First-principles data

- bcc Ta: PBE density of states N(E) averaged over approximately EF ± 0.2 eV 1.349 states/eV per atom, mean Fermi velocity ⟨vF⟩ 5.874 10⁵ m/s